Relaxed structures from a DFT study of the aqueous cleavage of the Si-Br bond of Si(SiH3)3-Br (a cluster model of silicon after a halogen's etch) by HF2⁻; no further explicit waters

They can include metastable forms and fragments. Learned potentials proposed many of the starting structures.

The reactants' complex (1 Br, 2 F, 10 H and 4 Si atoms, charge -1, singlet), relaxed in B3LYP-D4 in a continuum of water:
17
pbc="F F F"
Si 1.139 -2.327 1.131
Si 0.656 -0.197 0.277
Si -1.384 0.66 1.056
Si 2.437 1.308 0.535
Br 0.403 -0.48 -1.994
F -3.625 1.106 -2.457
F -3.03 0.209 -4.471
H 2.383 -2.843 0.505
H 1.324 -2.238 2.603
H 0.016 -3.251 0.829
H -1.294 0.855 2.527
H -1.664 1.962 0.4
H -2.477 -0.297 0.75
H 2.103 2.594 -0.129
H 3.662 0.738 -0.082
H 2.675 1.545 1.982
H -3.325 0.656 -3.462

The products' complex (1 Br, 2 F, 10 H and 4 Si atoms, charge -1, singlet), relaxed in B3LYP-D4 in a continuum of water:
17
pbc="F F F"
Si 0.922 -1.57 -1.862
Si 0.432 0.456 -0.777
Si 1.644 0.838 1.199
Si -1.857 0.973 -0.66
Br -0.695 -1.713 1.19
F 1.042 1.613 -1.834
F -1.854 -0.141 3.491
H 1.61 -1.266 -3.151
H -0.305 -2.342 -2.185
H 1.837 -2.426 -1.064
H 2.575 1.984 0.969
H 2.473 -0.332 1.582
H 0.766 1.208 2.336
H -2.706 -0.135 -1.166
H -2.121 2.162 -1.524
H -2.286 1.327 0.716
H -1.475 -0.635 2.741

An intermediate (1 Br, 2 F, 10 H and 4 Si atoms, charge -1, singlet), relaxed in B3LYP-D4 in a continuum of water:
17
pbc="F F F"
Si -1.983 -1.031 0.301
Si 0.101 -0.058 -0.135
Si 0.498 2.06 0.779
Si 1.118 -0.559 -2.182
Br -1.533 1.527 -1.877
F 1.06 -1.393 3.395
F 1.107 -1.031 0.92
H -2.57 -1.636 -0.922
H -2.94 -0.044 0.863
H -1.834 -2.125 1.308
H 1.133 2.97 -0.208
H 1.431 1.948 1.941
H -0.754 2.682 1.281
H 0.169 -1.216 -3.116
H 2.256 -1.504 -1.969
H 1.674 0.658 -2.827
H 1.069 -1.247 2.447
